Calculated properties

Calculations on the (11-20) surface of CsCaSbBr6 (space group P312) (3.7 Å film) with HISS yield an ionization energy of 7.07 eV. Calculations on the (112̄0) surface of ordered Ga₀.₇₅Al₀.₂₅N (space group R3m, No. 160) (6.3-Å-thick slab) with r²SCAN yield an ionization energy of 5.92 eV. With LDA, we obtain for the (010) surface of Zn₂SnMgO₄ (space group Cm, No. 8) (6.7-Å-thick slab) an ionization energy of 5.02 eV. With HSEsol, we obtain for the (100) surface of GaIn₂As₂Sb (space group I4̄m2, No. 119) (8.6-Å-thick slab) an ionization energy of 4.96 eV. Calculations on the (10-11) surface of BaCaBiBr (space group R-3m) (9.0 Å film) with r2SCAN+rVV10 yield an ionization energy of 3.78 eV. Calculations on the (112̄0) surface of ScYCSe (space group P6₃mc, No. 186) (7.2-Å-thick slab) with HSE (remark: doubtful: this k-mesh is coarse for a metal) yield an ionization energy of 4.25 eV. Calculations on a two-dimensional (2D) nanosheet of Li₂TeCl₆ (space group P3̄1m, No. 162) (1L) with r2SCAN+D3(BJ)-ATM yield an ionization energy of 7.59 eV. With BEEF-vdW, we obtain for the (010) surface of BaMgO2 (space group Pnma) (8.7 Å film) an ionization energy of 3.95 eV. With HSE, we obtain for the (100) surface of SnCdK₂S₄ (space group C2, No. 5) (10.6-Å-thick slab) an ionization energy of 6.35 eV. With TM, we obtain for the (100) surface of TeO₂ (tellurium dioxide) (space group Fdd2, No. 43) (9.7-Å-thick slab) an ionization energy of 6.34 eV. Calculations on the (100) surface of Al₂CaTe₄ (space group P4/nbm, No. 125) (4.0-Å-thick slab) with GAM yield an ionization energy of 5.24 eV. With GGA-PBEsol, we obtain for the (001) surface of MnMgF₄ (space group C2/c, No. 15) (5.5-Å-thick slab) an ionization energy of 5.19 eV. With r²SCAN, we obtain for the (100) surface of VOF (vanadium(III) oxyfluoride) (space group P4₁2₁2, No. 92) (9.2-Å-thick slab) an ionization energy of 5.36 eV. Calculations on the (101̄0) surface of Sn₂BaTe₃ (space group P3̄m1, No. 164) (15.9-Å-thick slab) with GGA-PBEsol yield an ionization energy of 4.51 eV. With HISS, we obtain for the (010) surface of ordered In₀.₂Ga₀.₄Al₀.₄Sb (space group Cm, No. 8) (8.8-Å-thick slab) an ionization energy of 5.29 eV. With r2SCAN+D3(BJ), we obtain for the point defect As_{Se} (site 2 of 3) in a sheet of PdSe₆I₂ (1 out of 24) an ionization energy of 5.76 eV. Calculations on the (001) surface of MgCaGe (space group Pnma, No. 62) (12.4-Å-thick slab) with HSEsol+SOC yield an ionization energy of 2.66 eV. Calculations on the (112̄0) surface of Cs₂PtF₆ (cesium hexafluoroplatinate(IV)) (space group P3̄m1, No. 164) (9.3-Å-thick slab) with GGA-PBEsol yield an ionization energy of 6.10 eV. Calculations on the (101̄0) surface of Sn₃CdSe₄ (space group R3̄m, No. 166) (6.0-Å-thick slab) with GGA-PBEsol yield an ionization energy of 4.78 eV. Calculations on the (110) surface of CaSr₂BN₃ (space group P4/mmm, No. 123) (13.0-Å-thick slab) with r²SCAN yield an ionization energy of 2.54 eV. With HISS, we obtain for the (112̄0) surface of BaZrO₃ (BZO) (space group R3̄c, No. 167) (8.9-Å-thick slab) an ionization energy of 7.39 eV. Calculations on a two-dimensional (2D) nanosheet of SnTiHfS₆ (space group Cm, No. 8) (number of layers: 2) with r²SCAN (remark: doubtful) yield an ionization energy of 6.75 eV. With HISS, we obtain for the (110) surface of KBaSb (space group F-43m) (17.3 Å film) an ionization energy of 3.44 eV. With HSE, we obtain for the (100) surface of WGaInO₆ (space group P4̄2₁m, No. 113) (4.7-Å-thick slab) an ionization energy of 8.65 eV. Calculations on a two-dimensional (2D) nanosheet of Pt₃Zr₂Se₁₀ (space group C2/m, No. 12) (number of layers: 2) with HSEsol+SOC yield an ionization energy of 5.64 eV. Calculations on the (100) surface of Ag₂GeSSe₂ (space group Cmc2₁, No. 36) (6.1-Å-thick slab) with vdW-DF3-opt2 yield an ionization energy of 5.65 eV. With r²SCAN, we obtain for the (110) surface of BiAg₂SbSe₄ (space group Imma, No. 74) (14.3-Å-thick slab) an ionization energy of 4.42 eV. Calculations on the (100) surface of tetragonal copper cadmium germanium selenide (5.7-Å-thick slab) with r²SCAN yield an ionization energy of 5.44 eV. With LDA, we obtain for the (100) surface of CdHg2Zn2Se5 (space group I-4m2) (6.3 Å film) an ionization energy of 5.49 eV. With r²SCAN, we obtain for the (0001) surface of Lu₂O₃ (lutetium(III) oxide) (space group R3̄c, No. 167) (7.4-Å-thick slab) an ionization energy of 3.85 eV. Calculations on a sheet of KSnFBr2 (space group P21/m) (2 layers) with vdW-DF2 yield an ionization energy of 6.21 eV. Calculations on a two-dimensional (2D) nanosheet of Ga₂Se₃ (digallium triselenide) (space group C2/m, No. 12) (number of layers: 2) with PBEsol+D3(BJ) yield an ionization energy of 5.16 eV.